DFT results

| crystal | space group | functional | result |
|---|---|---|---|
| CaPd2Zn2 | I4/mmm | DFT (r2SCAN) | unscreened plasma energy of free electrons 4.71 eV; least unscreened plasma energy over polarisations 3.61 eV; lowest plasmon 10.40 eV; plasmonic quality −ε1/ε2 at 633 nm 1.1; sunlight absorbed by an opaque piece 29 %; daylight through a 10 nm film 39 % |
| monoclinic C2Hf6N3O | No. 12 | DFT (r2SCAN) | unscreened plasma energy of free electrons 5.13 eV; least unscreened plasma energy over polarisations 4.25 eV; lowest plasmon 19.02 eV; plasmonic quality −ε1/ε2 at 633 nm 1.7; sunlight absorbed by an opaque piece 28 %; daylight through a 10 nm film 48 % |
| Ta3AuC2 | P63/mmc | DFT (r2SCAN) | unscreened plasma energy of free electrons 3.74 eV; lowest plasmon 19.66 eV; plasmonic quality −ε1/ε2 at 633 nm 0.15; sunlight absorbed by an opaque piece 39 %; daylight through a 10 nm film 20 %; width of hyperbolic range 0.00 eV |
| cubic Co3NSn | No. 227 | DFT (r2SCAN) | unscreened plasma energy of free electrons 1.64 eV; lowest plasmon 14.44 eV; sunlight absorbed by an opaque piece 45 %; daylight through a 10 nm film 22 %; mean interband ε2 from 800 to 2500 nm 37 |
| tetragonal BaCuSi2Zn | No. 119 | DFT (r2SCAN) | unscreened plasma energy of free electrons 4.65 eV; least unscreened plasma energy over polarisations 4.34 eV; lowest plasmon 12.73 eV; sunlight absorbed by an opaque piece 50 %; daylight through a 10 nm film 29 %; width of hyperbolic range 0.00 eV |
| orthorhombic Cu2Sc2Y | No. 63 | DFT (r2SCAN) | unscreened plasma energy of free electrons 3.59 eV; least unscreened plasma energy over polarisations 2.62 eV; lowest plasmon 12.66 eV; plasmonic quality −ε1/ε2 at 633 nm 0.24; sunlight absorbed by an opaque piece 42 %; daylight through a 10 nm film 40 % |
| rhombohedral Sn7Te10 | No. 166 | r²SCAN+rVV10 | unscreened plasma energy of free electrons 2.87 eV; least unscreened plasma energy over polarisations 2.19 eV; sunlight absorbed by an opaque piece 49 %; daylight through a 10 nm film 25 %; mean interband ε2 from 800 to 2500 nm 19 |
| monoclinic As7Ca4Ir8 | No. 11 | DFT (r2SCAN) | unscreened plasma energy of free electrons 2.12 eV; least unscreened plasma energy over polarisations 1.29 eV; lowest plasmon 19.11 eV; sunlight absorbed by an opaque piece 51 %; daylight through a 10 nm film 28 %; width of hyperbolic range 0.00 eV |
| orthorhombic Rh2RuZr5 | No. 55 | DFT (r2SCAN) | unscreened plasma energy of free electrons 3.20 eV; least unscreened plasma energy over polarisations 2.38 eV; lowest plasmon 12.81 eV; plasmonic quality −ε1/ε2 at 633 nm 0.20; sunlight absorbed by an opaque piece 38 %; daylight through a 10 nm film 21 % |
| Y4PdAl12 | Im-3m | DFT (r2SCAN) | unscreened plasma energy of free electrons 3.10 eV; lowest plasmon 15.01 eV; sunlight absorbed by an opaque piece 38 %; daylight through a 10 nm film 18 %; mean interband ε2 from 800 to 2500 nm 46 |
| D022 TaAl3 | I4/mmm | DFT (r2SCAN) | unscreened plasma energy of free electrons 1.98 eV; lowest plasmon 18.08 eV; sunlight absorbed by an opaque piece 48 %; daylight through a 10 nm film 15 %; width of hyperbolic range 0.00 eV; mean interband ε2 from 800 to 2500 nm 12 |
| tetragonal CoNbSi | No. 129 | DFT (r2SCAN) | unscreened plasma energy of free electrons 2.75 eV; least unscreened plasma energy over polarisations 2.47 eV; lowest plasmon 20.93 eV; sunlight absorbed by an opaque piece 43 %; daylight through a 10 nm film 22 %; width of hyperbolic range 0.00 eV |
| tetragonal AlCaY2 | No. 123 | DFT (r2SCAN) | unscreened plasma energy of free electrons 2.96 eV; least unscreened plasma energy over polarisations 2.76 eV; lowest plasmon 11.62 eV; plasmonic quality −ε1/ε2 at 633 nm 0.32; sunlight absorbed by an opaque piece 43 %; daylight through a 10 nm film 33 % |
| tetragonal Al8Sc | No. 139 | DFT (r2SCAN) | unscreened plasma energy of free electrons 6.39 eV; least unscreened plasma energy over polarisations 5.92 eV; lowest plasmon 15.67 eV; plasmonic quality −ε1/ε2 at 633 nm 0.90; sunlight absorbed by an opaque piece 19 %; daylight through a 10 nm film 10 % |
| monoclinic SSc6Te2 | No. 12 | DFT (r2SCAN) | unscreened plasma energy of free electrons 2.27 eV; least unscreened plasma energy over polarisations 1.44 eV; lowest plasmon 16.45 eV; sunlight absorbed by an opaque piece 50 %; daylight through a 10 nm film 34 %; width of hyperbolic range 0.00 eV |
| rhombohedral Ir2NiSn4 | No. 166 | DFT (r2SCAN) | unscreened plasma energy of free electrons 5.14 eV; least unscreened plasma energy over polarisations 2.73 eV; lowest plasmon 15.72 eV; plasmonic quality −ε1/ε2 at 633 nm 0.02; sunlight absorbed by an opaque piece 41 %; daylight through a 10 nm film 28 % |
| tetragonal In3La4Sn | No. 139 | DFT (r2SCAN) | unscreened plasma energy of free electrons 3.23 eV; lowest plasmon 11.78 eV; plasmonic quality −ε1/ε2 at 633 nm 0.38; sunlight absorbed by an opaque piece 39 %; daylight through a 10 nm film 26 %; width of hyperbolic range 0.00 eV |
| AgAu3InGa | P21/m | DFT (r2SCAN) | unscreened plasma energy of free electrons 6.48 eV; least unscreened plasma energy over polarisations 6.06 eV; lowest plasmon 10.34 eV; plasmonic quality −ε1/ε2 at 633 nm 1.2; sunlight absorbed by an opaque piece 22 %; daylight through a 10 nm film 23 % |
| Ca2MgPd3 | R-3m | DFT (r2SCAN) | unscreened plasma energy of free electrons 4.64 eV; least unscreened plasma energy over polarisations 4.31 eV; lowest plasmon 8.89 eV; plasmonic quality −ε1/ε2 at 633 nm 0.87; sunlight absorbed by an opaque piece 35 %; daylight through a 10 nm film 41 % |
| monoclinic In2Mg3Zn2 | No. 12 | DFT (r2SCAN) | unscreened plasma energy of free electrons 7.50 eV; least unscreened plasma energy over polarisations 6.79 eV; lowest plasmon 11.46 eV; plasmonic quality −ε1/ε2 at 633 nm 0.79; sunlight absorbed by an opaque piece 19 %; daylight through a 10 nm film 14 % |
| BaIn2Ge2 | I4/mmm | DFT (r2SCAN) | unscreened plasma energy of free electrons 6.06 eV; least unscreened plasma energy over polarisations 2.23 eV; lowest plasmon 11.20 eV; sunlight absorbed by an opaque piece 39 %; daylight through a 10 nm film 24 %; width of hyperbolic range 0.87 eV |
| tetragonal Cu4IrZn5 | No. 123 | DFT (r2SCAN) | unscreened plasma energy of free electrons 6.98 eV; least unscreened plasma energy over polarisations 5.45 eV; lowest plasmon 13.90 eV; plasmonic quality −ε1/ε2 at 633 nm 1.3; sunlight absorbed by an opaque piece 26 %; daylight through a 10 nm film 37 % |
| hexagonal As3K2Mo3 | No. 187 | r²SCAN+rVV10 | unscreened plasma energy of free electrons 1.62 eV; least unscreened plasma energy over polarisations 0.68 eV; lowest plasmon 0.65 eV; width of clear window above plasmon 0.00 eV; sunlight absorbed by an opaque piece 62 %; daylight through a 10 nm film 25 % |
| tetragonal Ga2Ni2Zr | No. 129 | DFT (r2SCAN) | unscreened plasma energy of free electrons 4.04 eV; least unscreened plasma energy over polarisations 2.61 eV; lowest plasmon 16.39 eV; plasmonic quality −ε1/ε2 at 633 nm 0.13; sunlight absorbed by an opaque piece 42 %; daylight through a 10 nm film 32 % |
| monoclinic Cu5Pd5Pt2 | No. 12 | DFT (r2SCAN) | unscreened plasma energy of free electrons 4.65 eV; least unscreened plasma energy over polarisations 3.84 eV; plasmonic quality −ε1/ε2 at 633 nm 0.57; sunlight absorbed by an opaque piece 31 %; daylight through a 10 nm film 24 %; width of hyperbolic range 0.00 eV |
| InHf4N2S | P-6m2 | DFT (r2SCAN) | unscreened plasma energy of free electrons 4.14 eV; least unscreened plasma energy over polarisations 2.65 eV; lowest plasmon 17.11 eV; sunlight absorbed by an opaque piece 41 %; daylight through a 10 nm film 25 %; width of hyperbolic range 0.00 eV |
| CaZnSi | P63/mmc | DFT (r2SCAN) | unscreened plasma energy of free electrons 1.56 eV; least unscreened plasma energy over polarisations 1.22 eV; lowest plasmon 13.70 eV; sunlight absorbed by an opaque piece 50 %; daylight through a 10 nm film 18 %; width of hyperbolic range 0.00 eV |
| CaSc4Ir5 | P4/mmm | DFT (r2SCAN) | unscreened plasma energy of free electrons 5.18 eV; least unscreened plasma energy over polarisations 4.92 eV; lowest plasmon 12.07 eV; plasmonic quality −ε1/ε2 at 633 nm 1.0; sunlight absorbed by an opaque piece 35 %; daylight through a 10 nm film 44 % |
| tetragonal NSc2SnTi | No. 123 | DFT (r2SCAN) | unscreened plasma energy of free electrons 2.03 eV; least unscreened plasma energy over polarisations 1.94 eV; lowest plasmon 15.45 eV; sunlight absorbed by an opaque piece 51 %; daylight through a 10 nm film 35 %; width of hyperbolic range 0.00 eV |
| Ag6ZnGa8 | R-3 | DFT (r2SCAN) | unscreened plasma energy of free electrons 5.47 eV; least unscreened plasma energy over polarisations 4.49 eV; lowest plasmon 11.51 eV; plasmonic quality −ε1/ε2 at 633 nm 0.81; sunlight absorbed by an opaque piece 23 %; daylight through a 10 nm film 15 % |
| monoclinic AlIrTi4 | No. 12 | DFT (r2SCAN) | unscreened plasma energy of free electrons 3.17 eV; least unscreened plasma energy over polarisations 2.19 eV; lowest plasmon 16.00 eV; sunlight absorbed by an opaque piece 42 %; daylight through a 10 nm film 17 %; width of hyperbolic range 0.00 eV |
| tetragonal B4C3Co4Y3 | No. 139 | DFT (r2SCAN) | unscreened plasma energy of free electrons 3.34 eV; least unscreened plasma energy over polarisations 1.87 eV; lowest plasmon 18.48 eV; sunlight absorbed by an opaque piece 46 %; daylight through a 10 nm film 26 %; width of hyperbolic range 0.00 eV |